First-principles data

| crystal | system | theory | remark | result |
|---|---|---|---|---|
| InGaZnO4 (amorphous, quench rate = 3 K/ps) | O atom (bonded to 2 Ga and 2 Zn; 2.83 Å from the defect) at an O vacancy holding one H (charge +1; as H on metal; the missing O was bonded to 2 In, 1 Ga and 1 Zn; nearest metals In at 2.1 Å, Zn at 2.2 Å, Ga at 2.2 Å, In at 2.8 Å and Ga at 3.3 Å) | r2SCAN | such values missed their lab check; a learned potential made the glass; includes a lasting rearrangement of the glass | ¹⁷O quadrupolar coupling constant C_Q 2.98 MHz; η (EFG) 0.57 |
| amorphous In-Ga oxide (In:Ga = 3:1) | O atom (bonded to 3 In and 1 Ga at 2.10 to 2.20 Å), defect-free, quenched sample 4 | HSE06 on r²SCAN geometries | such values missed their lab check; a learned potential made the glass | ¹⁷O quadrupolar coupling constant C_Q 2.50 MHz |
| amorphous phase of In-Ga-Zn-O with 4:2:3 cation stoichiometry | O atom (bonded to 2 In and 1 Ga; 3.46 Å from the defect) at interstitial H (charge -1; as a hydroxyl; nearest metals Zn at 2.4 Å, Zn at 2.6 Å, Ga at 2.7 Å, In at 2.8 Å and In at 2.8 Å) | LAK on r²SCAN geometries | such values missed their lab check; a learned potential made the glass; metals trap two of the electrons, and in HSE06 such forms are almost never as stable as charge +1 | ¹⁷O quadrupolar coupling constant C_Q 2.09 MHz |
| amorphous phase of In-Ga-Zn-O with 1:1:2 cation stoichiometry | O atom (bonded to 1 Ga and 3 Zn; 3.68 Å from the defect) at an O vacancy holding two H (charge 0; as two H on metals; the missing O was bonded to 1 In, 1 Ga and 2 Zn; nearest metals In at 1.9 Å, Zn at 2.4 Å, Zn at 2.4 Å, Ga at 2.7 Å and Zn at 3.4 Å) | LAK on r²SCAN geometries | such values missed their lab check; a learned potential made the glass; includes a lasting rearrangement of the glass | ¹⁷O quadrupolar coupling constant C_Q -2.11 MHz |